Compound	Space group	System	Theory	DOS within ~0.2 eV of EF [states/eV per atom]	Spin polarisation in the vicinity of the Fermi level [%]
La2FeScSe6	Fm-3m	fixed La2FeAlSe6 cell	r2SCAN meta-GGA	0.542	-88.69